Computed values

1. hexagonal HfMo₂N₃ [#182]: PET-OMat-S (machine-learned potential) volume 10.7 Å³/atom
2. tetragonal Al₃Pt₂Rh [#123], (110) facet, d_slab = 8.2 Å: hybrid DFT (HSE06) calculated band gap 0.00 eV
3. rhombohedral Al₂Cu₂Pt₃ [#160]: DFT (PBEsol) formation energy -0.34 eV/atom
4. orthorhombic FeZr₃ [#63], (100) facet, d_slab = 8.1 Å: MACE-MPA-0 (machine-learned potential) surface energy 1.83 J/m2
5. uranyl metaborate, neutral vacant O site (next to 1 U) in a sheet, 27-atom simulation cell: HISS calculated gap between filled and empty levels 2.555 eV, largest spin moment on one atom 1.368 μB
6. orthorhombic AgCNO [#63], Ag-site Cr, 25% Cr-doped: PBEsol+DMFT largest lasting moment of a d shell in the paramagnet 4.481 μB, largest instantaneous moment of a d shell 4.540 μB
7. Zr5Rh2Pt [Fmmm], neutral B interstitial, 32-atom cell, from the pure elements: DFT (PBEsol) formation energy -0.19 eV
8. Ca₂O₄V, (010)-oriented slab, film thickness ~14 Å, plane indexed on the ordered lattice, Sr replacing the outermost Ca atoms: DFT (PBEsol) mean distance to the nearest neighbour 2.028 Å, height between the outermost atoms 12.62 Å, distance from a replaced site to the nearest atom of the rest of the film 2.275 Å
9. tetragonal GeHf₄Ni [#97]: SCAN+rVV10 density of states within about 0.4 eV of the Fermi level 1.042 states/eV per atom
10. Co2PtTe4 [I41/amd]: BEEF-vdW density of states within about 0.4 eV of the Fermi level 0.448 states/eV per atom
11. hexagonal Al₅W [#182]: PBEsol+SOC density of states within about 0.4 eV of the Fermi level 0.188 states/eV per atom
12. orthorhombic CuPt₅ [#65], (010) facet, d_slab = 17.4 Å: BEEF-vdW surface energy 1.75 J/m2